DD-PBE0 on HSE06 geometries predicts that Tc_{Ti} in rutile (TiO₂) (charge -2, spin 3/2, about Cs symmetry, nucleus: Ti with 6 O at 1.87 to 2.02 Å, 3.56 Å from the atom with the most spin) (remark: not checked against measurements; this charge is never the stable one) has a ⁴⁷Ti quadrupolar coupling constant of 25.0 MHz.